Relaxed structures from a DFT study of an As vacancy near the interface of HfO2 on In-terminated InAs(001)

They can include metastable forms and reference structures, such as a clean host or a free molecule. Learned potentials proposed many of the starting structures, and made any amorphous part.

A periodic cell (As39H2Hf42In48O95, charge -3), relaxed in r2SCAN:
226
Lattice="12.2171 0 0 0 12.2171 0 -0.5656 0.4822 28.2393" pbc="T T T"
O 0.861 0.746 0.047
In 12.026 2.765 0.243
In 5.898 3.255 0.211
In 8.621 6.892 0.41
In 9.291 11.918 0.443
In 2.861 0.133 0.708
In 2.77 6.524 0.769
As 10.672 7.971 1.603
As 1.21 4.635 1.704
As 7.373 4.903 1.704
As 7.359 10.797 1.775
As 10.367 1.624 1.854
As 4.566 1.68 1.931
As 4.54 8.036 1.863
As 1.318 10.7 2.017
In 11.921 6.238 3.208
In 9.024 9.293 3.245
In 2.892 3.251 3.255
In 8.854 3.303 3.277
In 5.98 0.109 3.439
In 12.007 0.133 3.365
In 5.913 6.348 3.375
In 2.895 9.276 3.507
As 1.356 1.714 4.798
As 10.46 4.736 4.807
As 4.339 4.807 4.829
As 1.276 7.682 4.841
As 7.457 1.724 4.887
As 7.507 7.828 4.859
As 10.44 10.847 4.859
As 4.437 10.835 4.959
In 12.036 3.223 6.345
In 11.99 9.284 6.349
In 2.852 0.181 6.369
In 8.966 0.164 6.427
In 5.869 3.262 6.352
In 2.814 6.255 6.445
In 8.996 6.275 6.391
In 5.968 9.303 6.461
As 1.332 10.818 7.829
As 4.342 1.739 7.864
As 10.538 1.685 7.889
As 7.426 4.767 7.858
As 4.386 7.778 7.92
As 10.51 7.777 7.938
As 1.263 4.753 7.956
As 7.486 10.836 7.98
In 5.868 0.197 9.377
In 8.993 3.258 9.36
In 2.836 9.328 9.439
In -0.171 12.316 9.405
In 2.813 3.213 9.455
In 5.93 6.259 9.465
In 8.973 9.238 9.548
In -0.18 6.327 9.574
As 7.475 1.706 10.813
As 1.24 1.695 10.946
As 4.334 4.763 10.914
As 4.378 10.88 10.873
As 10.369 4.826 10.98
As 10.689 10.675 10.965
As 1.443 7.79 11.088
As 7.325 7.825 11.076
In 8.992 12.245 12.18
In 5.987 3.304 12.325
In 2.778 12.306 12.39
In 11.907 3.261 12.45
In 8.824 6.284 12.638
In 3.346 6.613 12.671
In 5.459 9.14 12.666
In 0.027 9.304 12.773
As 4.47 1.653 13.67
As 7.616 10.712 13.725
As 10.227 1.679 13.773
As 1.28 4.76 13.91
As 7.165 4.801 14.178
As 10.527 7.675 14.168
As 1.611 10.899 14.284
In 6.128 12.384 15.037
In 2.954 3.166 15.144
In 5.011 6.348 15.215
In 11.895 0.361 15.288
In 8.481 2.815 15.483
In 11.546 5.552 15.489
In 4.124 9.266 15.541
In 9.295 9.578 15.55
O 11.03 10.795 16.036
O 10.064 4.166 16.126
O 3.781 4.839 16.113
O 5.528 10.789 16.244
O 6.685 1.699 16.445
O 2.635 1.719 16.552
O -0.202 1.972 16.801
H 8.245 9.39 16.914
O 9.354 1.752 17.222
O 1.439 9.097 17.419
O 10.833 8.348 17.631
O 11.772 5.379 17.695
O 5.54 6.333 17.731
O 8.389 6.537 17.712
Hf -0.288 10.055 17.719
Hf 10.681 3.234 17.815
O 4.188 9.088 17.77
Hf 1.424 1.702 18.006
Hf 3.912 5.219 18.083
Hf 5.737 10.375 18.206
Hf 5.844 1.782 18.267
O 4.68 3.295 18.314
O 0.766 11.937 18.268
Hf 10.198 6.723 18.525
O 4.886 12.267 18.5
O 2.251 3.854 18.596
O 10.102 10.933 18.636
O 7.528 11.437 18.619
O 2.34 6.492 18.723
Hf 9.085 0.515 18.822
Hf 2.609 8.671 18.946
Hf 6.992 6.81 18.999
O 6.954 8.897 19.03
O 0.065 3.101 19.208
O 9.72 4.585 19.167
O 7.523 2.037 19.315
Hf 0.768 5.171 19.408
O 2.547 1.206 19.663
O 10.013 2.128 19.685
O 0.326 9.708 19.728
Hf 8.677 9.971 19.746
O 2.878 10.543 19.76
O 9.059 7.801 19.918
O 11.767 6.853 19.992
O 4.332 5.012 20.113
O 7.214 5.089 20.116
O 4.456 7.827 20.18
Hf 3.392 3.187 20.281
Hf 8.449 3.51 20.34
O 5.323 10.438 20.28
Hf 1.215 11.53 20.328
O 4.979 1.872 20.462
Hf 4.216 12.096 20.462
O 11.72 12.545 20.595
O 9.001 11.867 20.803
O 2.093 4.948 21.002
Hf 11.53 2.393 21.104
O 1.861 7.9 21.062
Hf -0.038 8.432 21.242
O 10.217 9.564 21.301
O -0.307 4.523 21.429
Hf 3.449 6.518 21.375
O 6.904 7.319 21.529
Hf 5.615 8.893 21.512
O 7.674 9.776 21.722
O 1.282 2.54 21.763
O 2.646 12.172 21.837
O 5.819 12.346 21.893
O 9.705 3.235 22.022
O 6.949 3.295 22.047
Hf 8.887 7.968 22.026
O 8.88 5.856 22.071
Hf 10.596 11.526 22.1
O 0.412 10.481 22.212
O 3.722 2.956 22.333
Hf 6.896 5.321 22.332
O 5.001 5.675 22.518
Hf 5.493 1.966 22.584
O 11.223 1.198 22.74
O 10.866 7.457 22.669
Hf 10.561 5.111 22.827
O 4.186 8.107 22.775
Hf 1.415 4.484 22.888
Hf 7.177 11.41 23.108
Hf 2.313 1.458 23.205
O 2.727 5.9 23.313
O 5.601 10.127 23.257
O 9.054 12.273 23.455
O 0.09 5.655 23.853
Hf 9.835 1.966 23.975
O 8.613 8.067 24.003
O 4.069 1.051 24.095
O 6.698 1.081 24.072
O 10.85 10.635 24.075
O 11.092 3.535 24.155
O 1.853 3.159 24.323
O 1.035 0.434 24.371
O 6.858 5.354 24.359
Hf 4.512 6.162 24.425
Hf 0.734 10.6 24.352
Hf 4.268 9.273 24.549
O 9.832 5.758 24.703
O 0.396 8.602 24.715
O 2.752 10.596 24.731
Hf 10.598 7.847 24.813
O 8.391 3.045 24.894
O 7.764 10.548 24.952
O 5.761 7.829 25.058
O 3.194 7.666 25.268
O 4.127 4.543 25.405
O 10.635 0.977 25.541
Hf 9.605 11.225 25.648
Hf 11.588 4.828 25.73
Hf 7.476 8.607 25.713
Hf 6.995 1.837 25.925
Hf 8.248 4.892 25.881
Hf 3.908 12.257 25.987
Hf 1.357 7.387 26.111
O 9.715 9.154 26.059
O 5.058 10.453 26.058
O 1.382 5.354 26.192
Hf 0.332 1.006 26.295
Hf 2.533 3.672 26.285
O 11.535 6.84 26.268
O 0.229 11.125 26.334
O 2.428 1.45 26.528
O 8.206 0.51 26.64
O 0.275 3.14 26.578
O 8.09 6.774 26.617
O 5.273 1.275 26.681
O 6.899 3.653 26.961
O 10.034 4.353 26.982
H 2.909 6.725 27.416
O 6.932 8.917 27.662
O 10.08 11.205 27.67
O 1.028 8.464 27.756
O 3.5 11.492 27.852
O 3.379 4.075 27.978
In -0.408 10.032 28.162
In 5.178 10.116 28.211

A periodic cell (As39H2Hf42In48O95, charge -3), relaxed in r2SCAN:
226
Lattice="12.2171 0 0 0 12.2171 0 -0.5656 0.4822 28.2393" pbc="T T T"
O 0.871 0.757 0.051
In 12.023 2.761 0.237
In 5.894 3.232 0.188
In 8.599 6.877 0.425
In 9.281 11.903 0.439
In 2.852 0.113 0.722
In 2.768 6.489 0.756
As 10.659 7.956 1.596
As 1.201 4.614 1.708
As 7.348 4.875 1.696
As 10.357 1.606 1.843
As 7.356 10.776 1.779
As 4.557 1.666 1.923
As 4.533 8.001 1.856
As 1.287 10.674 1.999
In 11.888 6.21 3.193
In 9.009 9.257 3.25
In 2.872 3.212 3.257
In 8.818 3.261 3.256
In 5.949 0.075 3.427
In 11.97 0.092 3.356
In 5.876 6.288 3.373
In 2.855 9.228 3.468
As 1.332 1.657 4.787
As 10.415 4.698 4.778
As 1.249 7.64 4.823
As 7.468 7.782 4.837
As 7.424 1.685 4.878
As 4.322 4.737 4.855
As 4.383 10.791 4.913
As 10.423 10.802 4.877
In 11.985 3.17 6.291
In 8.906 0.11 6.418
In 5.827 3.159 6.392
In 2.774 6.204 6.425
In 8.933 6.211 6.364
In 5.893 9.244 6.405
In 11.981 9.227 6.357
In 2.807 12.321 6.358
As 10.496 1.64 7.846
As 4.311 1.589 7.901
As 1.217 4.685 7.902
As 7.356 4.726 7.864
As 4.335 7.732 7.907
As 10.453 7.713 7.893
As 1.355 10.718 7.869
As 7.369 10.783 7.926
In 8.94 3.199 9.317
In 12.009 12.255 9.331
In 2.751 3.123 9.377
In 8.852 9.173 9.428
In 5.846 6.22 9.475
In 11.97 6.241 9.498
In 2.87 9.245 9.537
In 5.745 12.196 9.485
As 7.38 1.633 10.72
As 10.536 10.644 10.789
As 1.22 1.6 10.887
As 4.224 4.681 10.871
As 10.35 4.739 10.941
As 7.299 7.762 11.046
As 1.295 7.731 11.063
As 4.416 10.622 11.174
In 8.95 12.245 12.068
In 5.933 3.215 12.254
In 11.814 3.092 12.371
In 2.708 12.228 12.411
In 2.717 6.119 12.626
In 8.787 6.199 12.572
In -0.217 9.311 12.629
In 5.883 8.987 13.106
As 4.425 1.614 13.657
As 10.061 1.683 13.74
As 7.747 10.811 13.808
As 1.091 4.47 14.008
As 7.103 4.748 14.065
As 10.42 7.647 14.137
As 1.258 10.918 14.131
In 4.883 6.346 14.447
In 6.113 12.401 15.059
In 3.099 3.236 15.211
In 11.743 0.437 15.26
In 8.415 2.829 15.504
In 11.422 5.571 15.476
In 9.315 9.572 15.627
O 3.897 5.054 15.975
O 9.984 4.165 16.149
O 10.994 10.855 16.103
O 5.807 10.822 16.301
O 6.692 1.769 16.431
In 3.09 10.775 16.38
O 2.729 1.806 16.615
O -0.177 2.016 16.776
H 8.301 9.371 17.007
O 9.393 1.727 17.215
O 1.522 9.291 17.423
O 10.921 8.36 17.606
O 11.777 5.385 17.663
O 8.455 6.572 17.718
Hf 10.688 3.246 17.82
O 5.586 6.458 17.84
O 4.178 9.206 17.847
Hf -0.298 10.112 17.757
Hf 1.442 1.764 18.014
Hf 3.993 5.342 17.988
O 4.744 3.4 18.248
Hf 5.805 10.362 18.18
Hf 5.862 1.833 18.266
O 0.803 11.991 18.282
O 2.3 3.925 18.539
Hf 10.25 6.751 18.53
O 4.928 12.293 18.478
O 2.364 6.555 18.673
O 10.15 10.95 18.706
O 7.583 11.46 18.697
Hf 9.12 0.535 18.84
Hf 7.074 6.839 19.035
Hf 2.657 8.705 19.008
O 6.991 8.915 19.102
O 0.106 3.134 19.199
O 9.755 4.615 19.179
O 7.561 2.073 19.287
Hf 0.826 5.207 19.366
O 2.578 1.287 19.661
O 10.045 2.163 19.674
O 0.371 9.729 19.743
Hf 8.691 10.011 19.802
O 2.897 10.605 19.783
O 9.128 7.831 19.934
O -0.388 6.882 19.977
O 4.362 5.107 20.064
O 7.243 5.097 20.132
Hf 3.479 3.276 20.205
O 4.412 7.915 20.211
Hf 8.479 3.532 20.343
O 5.359 10.488 20.305
O 5.039 1.93 20.403
Hf 1.24 11.575 20.363
Hf 4.256 12.139 20.438
O 11.734 0.359 20.602
O 9.018 11.909 20.86
O 2.126 4.958 20.977
Hf 11.55 2.426 21.115
O 1.879 7.912 21.105
Hf -0.017 8.45 21.251
O 10.244 9.594 21.342
O -0.287 4.56 21.428
Hf 3.48 6.539 21.388
O 6.923 7.337 21.515
Hf 5.639 8.935 21.511
O 1.25 2.56 21.818
O 7.7 9.792 21.756
O 2.681 12.222 21.831
O 5.848 12.402 21.883
O 9.728 3.26 22.026
Hf 8.91 7.983 22.042
O 6.979 3.315 22.055
O 8.902 5.879 22.082
Hf 10.621 11.554 22.125
O 0.447 10.52 22.22
O 3.734 2.964 22.27
Hf 6.92 5.341 22.333
O 5.019 5.662 22.517
Hf 5.511 2.003 22.579
O 11.223 1.225 22.745
O 10.89 7.467 22.671
Hf 10.587 5.132 22.831
O 4.244 8.105 22.8
Hf 1.433 4.505 22.873
Hf 7.196 11.447 23.108
Hf 2.338 1.49 23.205
O 5.607 10.176 23.249
O 2.75 5.919 23.31
O 9.073 12.288 23.506
O 0.115 5.671 23.861
Hf 9.858 1.99 23.995
O 8.638 8.077 24.015
O 4.097 1.104 24.106
O 6.709 1.107 24.074
O 10.882 10.658 24.087
O 11.115 3.555 24.162
O 1.899 3.2 24.32
O 1.053 0.461 24.366
O 6.874 5.385 24.363
Hf 4.54 6.191 24.423
Hf 0.766 10.624 24.358
Hf 4.3 9.302 24.554
O 9.853 5.774 24.711
O 0.419 8.622 24.712
O 2.784 10.629 24.73
Hf 10.624 7.864 24.817
O 8.402 3.068 24.892
O 7.775 10.557 24.95
O 5.789 7.859 25.069
O 3.219 7.695 25.27
O 4.147 4.585 25.424
O 10.656 1 25.558
Hf 9.615 11.246 25.635
Hf 11.608 4.845 25.736
Hf 7.504 8.623 25.727
Hf 7.009 1.858 25.924
Hf 8.265 4.912 25.881
Hf 3.93 12.289 25.993
Hf 1.381 7.402 26.103
O 9.742 9.173 26.06
O 5.082 10.482 26.065
O 1.396 5.372 26.2
Hf 0.356 1.021 26.297
Hf 2.548 3.694 26.284
O 11.554 6.858 26.271
O 0.263 11.143 26.338
O 2.446 1.47 26.524
O 8.214 0.526 26.638
O 0.296 3.154 26.577
O 8.109 6.785 26.628
O 5.287 1.315 26.702
O 6.915 3.673 26.958
O 10.052 4.36 26.986
H 2.923 6.736 27.404
O 6.936 8.919 27.672
O 10.087 11.215 27.661
O 1.04 8.465 27.753
O 3.509 11.503 27.849
O 3.376 4.092 27.992
In -0.415 10.02 28.134
In 5.174 10.111 28.212

A periodic cell (As39H2Hf42In48O95, charge -2, net moment 1 μB), relaxed in r2SCAN:
226
Lattice="12.2171 0 0 0 12.2171 0 -0.5656 0.4822 28.2393" pbc="T T T"
O 0.887 0.746 0.046
In 5.897 3.256 0.214
In 12.054 2.765 0.256
In 8.63 6.899 0.397
In 9.306 11.916 0.431
In 2.874 0.121 0.728
In 2.784 6.529 0.751
As 10.684 7.971 1.593
As 1.234 4.64 1.701
As 7.391 4.904 1.687
As 10.383 1.62 1.844
As 7.376 10.791 1.762
As 4.582 1.675 1.932
As 4.56 8.032 1.851
As 1.325 10.692 2.021
In 11.941 6.243 3.2
In 9.046 9.298 3.241
In 2.918 3.258 3.254
In 8.879 3.312 3.261
In 6.008 0.102 3.43
In 12.025 0.14 3.366
In 5.937 6.34 3.365
In 2.928 9.282 3.497
As 1.381 1.722 4.794
As 10.485 4.738 4.801
As 4.375 4.799 4.833
As 1.317 7.679 4.819
As 7.531 7.823 4.848
As 7.488 1.724 4.863
As 10.471 10.844 4.859
As 4.458 10.845 4.959
In 5.901 3.23 6.346
In 12.077 3.243 6.342
In 12.05 9.288 6.325
In 2.883 0.206 6.373
In 8.999 0.182 6.405
In 2.856 6.269 6.432
In 9.022 6.277 6.385
In 5.983 9.288 6.442
As 7.45 4.747 7.843
As 1.387 10.819 7.826
As 4.366 1.749 7.902
As 10.578 1.695 7.875
As 4.418 7.776 7.936
As 10.59 7.76 7.903
As 7.502 10.846 7.931
As 1.324 4.766 7.953
In 9.039 3.27 9.342
In 9.052 9.274 9.421
In -0.111 12.339 9.376
In 5.867 12.356 9.37
In 2.897 3.301 9.499
In 5.925 6.187 9.457
In 2.87 9.331 9.461
In -0.09 6.345 9.574
As 7.482 1.691 10.748
As 1.308 1.723 10.919
As 7.459 7.783 10.9
As 10.709 10.701 10.896
As 10.471 4.805 10.96
As 4.437 10.825 10.961
As 4.298 4.889 11.077
As 1.492 7.818 11.137
In 8.987 12.232 12.099
In 5.974 3.26 12.229
In 2.809 12.339 12.379
In -0.244 3.24 12.467
In 9.021 6.424 12.514
In 5.646 8.918 12.551
In 0.04 9.386 12.713
In 3.378 6.917 12.994
As 7.716 10.518 13.579
As 10.226 1.641 13.715
As 4.514 1.685 13.725
As 7.449 4.693 13.908
As 1.323 4.805 13.933
As 10.629 7.693 14.186
As 1.54 11.016 14.251
In 5.973 12.009 14.685
In 2.92 3.18 15.188
In 11.853 0.378 15.251
In 8.574 2.782 15.427
In 11.561 5.507 15.503
In 9.319 9.516 15.572
In 2.946 8.824 15.763
In 6.056 4.836 16.046
O 3.96 4.769 16.128
O 11.01 10.811 16.055
O 10.051 4.154 16.153
O 5.627 10.778 16.218
O 2.606 1.724 16.572
O 6.658 2.786 16.63
O -0.251 1.965 16.799
H 8.256 9.391 16.921
O 9.296 1.692 17.228
O 1.423 9.128 17.372
O 10.821 8.361 17.631
O 11.738 5.384 17.712
O 5.658 6.093 17.729
O 8.378 6.49 17.692
Hf -0.343 10.1 17.739
Hf 10.637 3.2 17.837
O 4.07 9.075 17.771
Hf 1.372 1.675 18.007
Hf 3.756 5.326 18.105
Hf 5.642 10.361 18.101
Hf 5.818 1.951 18.309
O 0.745 11.937 18.287
O 4.542 3.366 18.411
O 4.948 12.354 18.441
Hf 10.191 6.72 18.503
O 2.186 3.963 18.563
O 7.523 11.394 18.605
O 2.222 6.576 18.707
O 10.101 10.913 18.682
Hf 9.047 0.489 18.853
Hf 7.036 6.8 19.047
O 6.872 8.875 18.982
Hf 2.543 8.723 19.058
O 0.047 3.081 19.207
O 9.709 4.576 19.187
O 7.503 2.002 19.373
Hf 0.688 5.172 19.452
O 2.54 1.294 19.657
O 9.989 2.117 19.689
O 0.42 9.666 19.709
Hf 8.594 9.954 19.722
O 2.879 10.634 19.714
O 8.986 7.774 19.88
O 11.71 6.88 20
O 4.271 5.14 20.072
O 7.193 5.057 20.125
O 4.333 7.899 20.163
O 5.307 10.476 20.248
Hf 3.363 3.23 20.258
O 4.987 1.937 20.434
Hf 8.44 3.494 20.367
Hf 1.206 11.534 20.382
Hf 4.237 12.15 20.4
O 11.701 12.539 20.584
O 8.952 11.848 20.831
O 2.071 4.962 21.009
Hf 11.511 2.386 21.113
O 1.819 7.905 21.118
Hf -0.084 8.44 21.267
O 10.2 9.541 21.268
O -0.334 4.538 21.402
Hf 3.417 6.546 21.415
O 6.854 7.31 21.463
Hf 5.586 8.927 21.469
O 7.647 9.753 21.686
O 1.24 2.55 21.786
O 2.656 12.2 21.809
O 5.812 12.38 21.86
O 9.7 3.234 22.03
Hf 8.857 7.961 22.014
O 6.942 3.302 22.069
O 8.852 5.857 22.061
Hf 10.567 11.52 22.099
O 0.393 10.489 22.188
O 3.704 2.963 22.301
Hf 6.87 5.322 22.339
O 4.971 5.66 22.519
Hf 5.476 1.979 22.584
O 11.196 1.181 22.73
O 10.835 7.451 22.662
Hf 10.539 5.115 22.824
O 4.188 8.113 22.759
Hf 1.393 4.49 22.9
Hf 7.165 11.432 23.083
Hf 2.308 1.469 23.204
O 5.588 10.145 23.216
O 2.706 5.905 23.335
O 9.044 12.276 23.469
O 0.067 5.668 23.842
Hf 9.841 1.966 23.995
O 8.587 8.065 23.978
O 4.068 1.07 24.082
O 6.685 1.076 24.06
O 11.105 3.535 24.14
O 10.84 10.629 24.06
O 1.86 3.169 24.32
O 1.02 0.44 24.352
O 6.833 5.363 24.359
Hf 4.507 6.165 24.435
Hf 0.727 10.606 24.365
Hf 4.268 9.285 24.532
O 9.816 5.754 24.691
O 0.378 8.602 24.694
O 2.747 10.605 24.706
Hf 10.58 7.846 24.806
O 8.383 3.048 24.881
O 7.745 10.549 24.921
O 5.75 7.837 25.045
O 3.187 7.684 25.253
O 4.124 4.549 25.414
O 10.641 0.972 25.545
Hf 9.586 11.225 25.63
Hf 11.573 4.831 25.73
Hf 7.463 8.615 25.703
Hf 6.991 1.835 25.916
Hf 8.237 4.892 25.886
O 9.687 9.154 26.036
O 5.056 10.457 26.04
Hf 3.908 12.263 25.982
Hf 1.35 7.389 26.094
O 1.368 5.357 26.183
Hf 0.342 1.009 26.299
Hf 2.527 3.678 26.289
O 11.52 6.845 26.258
O 0.249 11.123 26.328
O 2.429 1.459 26.499
O 8.205 0.506 26.624
O 0.266 3.142 26.574
O 8.085 6.779 26.6
O 5.272 1.275 26.673
O 6.894 3.648 26.953
O 10.019 4.359 26.97
H 2.91 6.728 27.392
O 6.933 8.923 27.649
O 10.088 11.202 27.646
O 1.029 8.465 27.737
O 3.502 11.498 27.84
O 3.376 4.076 27.981
In -0.401 10.033 28.165
In 5.18 10.118 28.203

A periodic cell (As39H2Hf42In48O95, charge -1), relaxed in r2SCAN:
226
Lattice="12.2171 0 0 0 12.2171 0 -0.5656 0.4822 28.2393" pbc="T T T"
O 0.864 0.744 0.042
In 12.015 2.761 0.23
In 5.892 3.242 0.186
In 8.609 6.876 0.416
In 9.28 11.901 0.444
In 2.851 0.116 0.714
In 2.76 6.498 0.756
As 10.663 7.955 1.6
As 1.197 4.616 1.704
As 7.357 4.882 1.699
As 10.359 1.611 1.843
As 4.532 8.01 1.848
As 7.354 10.778 1.784
As 4.559 1.669 1.92
As 1.299 10.679 2.008
In 2.876 3.219 3.24
In 11.891 6.208 3.191
In 9.017 9.268 3.239
In 11.986 0.111 3.347
In 8.835 3.276 3.256
In 5.957 0.09 3.424
In 5.887 6.317 3.36
In 2.878 9.241 3.475
As 1.336 1.681 4.793
As 10.431 4.705 4.8
As 4.323 4.766 4.829
As 1.254 7.652 4.816
As 7.486 7.799 4.844
As 7.442 1.695 4.876
As 4.412 10.801 4.935
As 10.43 10.822 4.861
In 2.809 0.114 6.338
In 5.853 3.216 6.336
In 11.999 3.182 6.319
In 11.987 9.249 6.321
In 8.945 0.139 6.409
In 2.764 6.201 6.406
In 8.946 6.228 6.366
In 5.957 9.286 6.42
As 4.312 1.663 7.829
As 10.511 1.65 7.887
As 1.222 4.71 7.943
As 7.386 4.729 7.867
As 4.351 7.749 7.859
As 10.496 7.724 7.893
As 1.318 10.758 7.854
As 7.46 10.805 7.973
In 8.962 3.216 9.35
In 5.845 0.173 9.358
In 2.761 3.123 9.379
In 5.817 6.213 9.4
In 2.816 9.215 9.418
In 11.992 12.251 9.384
In 11.973 6.267 9.544
In 9.005 9.211 9.466
As 7.427 1.681 10.815
As 4.294 4.646 10.848
As 1.215 1.616 10.906
As 4.298 10.846 10.893
As 10.319 4.788 10.992
As 7.389 7.684 10.973
As 10.617 10.656 10.985
As 1.35 7.758 11.079
In 6.22 9.667 12.204
In 8.922 12.235 12.206
In 6.013 3.323 12.346
In 11.811 3.123 12.372
In 2.865 6.123 12.534
In 2.754 12.351 12.456
In 8.764 6.175 12.721
In -0.015 9.325 12.772
As 4.466 1.691 13.68
As 10.123 1.675 13.792
As 1.158 4.498 13.947
As 7.72 10.742 13.975
As 10.543 7.616 14.13
As 7.006 4.875 14.249
As 1.535 10.944 14.284
In 4.477 6.628 14.8
In 5.971 12.336 15.1
In 3.056 3.224 15.241
In 11.812 0.397 15.302
In 8.403 2.86 15.505
In 11.527 5.534 15.486
In 9.56 9.231 15.922
In 3.498 9.341 15.913
O 10.049 4.163 16.113
O 3.721 5.061 16.06
O 11.11 10.758 16.054
O 5.261 10.749 16.235
O 6.664 1.682 16.425
O 2.722 1.764 16.615
O -0.168 1.971 16.797
H 8.149 9.459 16.871
O 9.373 1.76 17.182
O 1.619 9.208 17.356
O 10.899 8.37 17.553
O 11.805 5.385 17.67
O 8.477 6.603 17.668
Hf -0.152 10.142 17.74
Hf 10.698 3.24 17.805
O 5.585 6.423 17.84
O 4.199 9.073 17.934
Hf 1.458 1.737 18.03
Hf 3.979 5.329 18.065
O 4.737 3.396 18.236
Hf 5.735 10.386 18.192
Hf 5.849 1.832 18.264
O 0.811 11.947 18.274
Hf 10.261 6.724 18.525
O 4.919 12.297 18.494
O 2.292 3.892 18.588
O 10.145 10.915 18.609
O 7.561 11.442 18.558
O 2.352 6.537 18.745
Hf 9.109 0.52 18.783
Hf 7.092 6.846 19.002
O 6.981 8.926 19.029
O 9.755 4.617 19.147
Hf 2.61 8.687 19.118
O 0.099 3.113 19.19
O 7.554 2.055 19.271
Hf 0.81 5.181 19.411
O 10.038 2.148 19.643
O 2.567 1.238 19.681
O 0.463 9.658 19.699
Hf 8.69 10.001 19.747
O 2.915 10.593 19.811
O 9.108 7.822 19.901
O 11.812 6.89 19.97
O 4.362 5.068 20.113
O 7.258 5.102 20.104
O 4.367 7.919 20.246
Hf 3.448 3.25 20.258
Hf 8.471 3.519 20.32
O 5.368 10.475 20.271
O 5.024 1.926 20.416
Hf 1.257 11.561 20.401
Hf 4.257 12.137 20.459
O 11.744 12.559 20.569
O 9.026 11.889 20.754
O 2.122 4.951 21.01
Hf 11.549 2.412 21.095
O 1.86 7.895 21.148
Hf -0.036 8.444 21.271
O 10.249 9.587 21.279
O -0.292 4.555 21.399
Hf 3.474 6.517 21.429
O 6.907 7.34 21.489
Hf 5.627 8.928 21.524
O 7.697 9.802 21.732
O 1.265 2.553 21.799
O 2.682 12.203 21.853
O 5.836 12.388 21.891
O 6.98 3.31 22.033
O 9.726 3.257 21.995
Hf 8.895 7.993 22.026
O 8.892 5.889 22.068
Hf 10.599 11.551 22.087
O 0.433 10.505 22.185
O 3.739 2.956 22.306
Hf 6.917 5.334 22.318
O 5.019 5.654 22.535
Hf 5.517 1.996 22.589
O 11.222 1.21 22.716
O 10.875 7.472 22.655
Hf 10.574 5.127 22.811
O 4.241 8.086 22.817
Hf 1.419 4.497 22.895
Hf 7.176 11.436 23.141
Hf 2.336 1.485 23.222
O 5.594 10.155 23.25
O 2.747 5.897 23.34
O 9.054 12.297 23.419
O 0.096 5.678 23.842
Hf 9.85 1.981 23.969
O 8.628 8.083 23.997
O 4.094 1.085 24.11
O 6.705 1.095 24.084
O 11.117 3.546 24.13
O 10.861 10.66 24.05
O 1.882 3.185 24.329
O 6.876 5.375 24.349
O 1.042 0.451 24.361
Hf 4.55 6.176 24.444
Hf 0.745 10.618 24.36
Hf 4.283 9.287 24.569
O 9.844 5.762 24.691
O 0.405 8.613 24.699
O 2.762 10.608 24.736
Hf 10.613 7.852 24.809
O 8.403 3.056 24.885
O 7.784 10.563 24.956
O 5.785 7.85 25.081
O 3.216 7.679 25.283
O 4.153 4.566 25.44
O 10.645 0.988 25.528
Hf 9.632 11.238 25.65
Hf 11.597 4.835 25.721
Hf 7.501 8.619 25.728
Hf 7.015 1.853 25.935
Hf 8.261 4.905 25.873
Hf 3.932 12.284 25.999
Hf 1.369 7.394 26.099
O 9.745 9.166 26.052
O 5.08 10.478 26.061
O 1.387 5.362 26.184
Hf 0.345 1.024 26.29
Hf 2.546 3.69 26.293
O 11.544 6.845 26.261
O 0.216 11.133 26.319
O 2.437 1.462 26.522
O 8.223 0.518 26.64
O 0.28 3.146 26.572
O 8.115 6.785 26.616
O 5.29 1.308 26.705
O 6.916 3.671 26.958
O 10.045 4.356 26.973
H 2.906 6.722 27.406
O 1.029 8.463 27.746
O 6.941 8.92 27.671
O 10.083 11.203 27.672
O 3.508 11.499 27.852
O 3.366 4.087 28.003
In -0.414 10.016 28.145
In 5.179 10.113 28.21
